Computed values

TiTaO4 [No. 14], temperature: 300 by Boltzmann equation in r²SCAN+U => mean fractional linewidth ⟨Γ/ω⟩ at T = 300 K from the r2SCAN+U phonon Boltzmann equation 2.09 %, coherence fraction κ_C/κ_L at 300 K (r2SCAN+U, BTE) 4.34 %
TiTaO3N [P21] by r2SCAN => E_form -2.69 eV/atom
In2GeSe [I-42d] by HSE06 => calculated bandgap 0.49 eV
BaSnTeO6 [P312] by r2SCAN => E_form -1.97 eV/atom
Tl4BaTe7 [No. 5] by r²SCAN+rVV10 => total magnetic moment per atom 0.00 μ_B/atom
Cs2Ge2O3Se2 [No. 215] by HSE06 => mean atomic volume 33.2 Å³/atom
Ag7AsSe2S4 [P213] by r2SCAN => mean atomic volume 21.6 Å³/atom
LiAl7 [No. 123] by r2SCAN => relative spread of the superconducting gap over the Fermi surface (r2SCAN, with any SOC correction) 34 %, r2SCAN superconducting coherence length in the clean limit, including any spin-orbit correction 950 nm, electron–phonon coupling constant times mean square phonon energy (r2SCAN, including any spin–orbit correction) 403 meV², ω_log 26.1 meV
Ga5As5H5I2BrCl2 [No. 31] by r²SCAN with independent particles and HSE06's gap, at 589 nm => optical birefringence at λ = 589 nm (provided ħω is below the direct bandgap) 0.310, n at 589 nm (for ħω < direct E_g) 2.46
PdGa2 [Fm-3m], spin-orbit: if heavy by r2SCAN => α²F-weighted log-average phonon energy from r2SCAN, including any correction for SOC 7.9 meV, clean-limit London penetration depth (r2SCAN, with any spin-orbit correction) 31 nm, r2SCAN superconducting coherence length in the clean limit, including any spin-orbit correction 251 nm, relative spread of the superconducting gap over the Fermi surface (r2SCAN, with any SOC correction) 21 %, electron–phonon coupling constant times mean square phonon energy (r2SCAN, including any spin–orbit correction) 115 meV²
Hf6Os5Hg [P4/mmm] by PBEsol => mean atomic volume 17.4 Å³/atom
CdZnTeSe [No. 160] by r²SCAN+rVV10 => total magnetic moment per atom 0.00 μ_B/atom
Ca2GeO4 [No. 62] by HSE06 => total magnetic moment per atom 0.00 μ_B/atom
Mg2ZnSb2 [No. 156] by r2SCAN => calculated density 4.82 g/cm^3, signed distance to the hull of all other phases (positive above) 19 meV per atom, E_coh per atom 2.33 eV/atom
Ra4ZrTi2SnO12 [No. 186] by G0W0 with spin-orbit coupling => calculated bandgap 4.68 eV
MoRe4B3 [Cmcm] by a learned potential, on a structure that the potential relaxed and DFT didn't => mean atomic volume of the structure optimised with a machine-learned potential and not with DFT 11.22 Å³/atom, ΔE_f with both energy and relaxation from an ML potential instead of DFT -0.221 eV/atom, ΔE_MLIP vs. competing phases (MLIP-relaxed, not DFT-relaxed) 75 meV per atom